Calculated properties

Task: estimate the DFT-HSE06 result for TlCs4I4Cl in I4, tetragonal (remark: doubtful: it includes the strain energy of another functional's geometry).
Answer: energy of mixing from Cs4TlCl5 and Cs4TlI5 in the I4 structure 1.299 meV/atom